Calculated properties

Within HSE06, a neutral germanium monovacancy (site 9 of 14) in Ge14 Si1 Sn1 (No. 160) (48 atoms/cell) (remark: doubtful) is found to have a net magnetic moment of the simulation cell (spin only) of 0.000 Bohr magnetons. A ruthenium dopant on a zinc site (site 3 of 5) in zinc sulfide ZnS (No. 8) (1 out of 15) was studied in r2SCAN (remark: doubtful: a missing or small moment may come from starting with too little spin, or none), where its net magnetic moment of the simulation cell (spin only) equals 2 Bohr magnetons and its maximum site-projected spin moment equals 1.306 Bohr magnetons. Within PBEsol, Na8SbSe7 (P-6m2) (close pair) (remark: doubtful: the moment doesn't fit the electron count, so bands are partly filled on this k-mesh) is found to have a net magnetic moment of the simulation cell (spin only) of 1 Bohr magnetons and a maximum site-projected spin moment of 0.198 Bohr magnetons. Within optB86b-vdW, a selenium dopant on a chlorine site (site 2 of 3) in α-TcCl$_3$ (1 out of 18) is found to have a net magnetic moment of the simulation cell (spin only) of 0.953 Bohr magnetons and a maximum site-projected spin moment of 0.235 Bohr magnetons.